DFT results

Q: What does r2SCAN on HSE06 geometries give for Cl_O–Ga_Zr in monoclinic zirconium dioxide (charge +1, spin 1/2, on the O site with 3 Zr at a mean 2.09 Å, about C1 symmetry, nucleus: O with 1 Ga at 1.89 Å and 2 Zr at 2.10 to 2.13 Å, 2.72 Å from the atom with the most spin) (remark: this charge is never the stable one)?
A: The ¹⁷O NQCC is -3.41 MHz and the integrated spin magnetization in the atom's Voronoi volume is 0.025 electrons.